Ti4HfC2N3 (space group #160)
functional: DFT-PBEsol
density of states within about 0.2 eV of the Fermi level: 0.283 states/eV per atom